DFT results

r2SCAN+rVV10 run on hydroxylated hexagonal La2O3(0001), with 10.0 OH per nm², Cl atom (bonded to Mo, and to La of the surface; accepting 2 H bonds from O) of intact adsorbed MoO2Cl2, coverage 0.83 per nm² (remark: one of several forms of this termination; the surface is metastable, as it has a lower form; partly dissociated, with a bond stretched by over 18%; a bond of the surface opens) finished: internuclear distance of the chlorine-molybdenum bond = 2.68 angstrom, Cl(adsorbate)-La(surface) bond distance = 3.11 angstrom, shortest HB length rHB (H to acceptor, accepted from O–H) = 2.18 angstrom, vertical offset Δz from the highest non-H atom of the pre-adsorption surface = 1.3 angstrom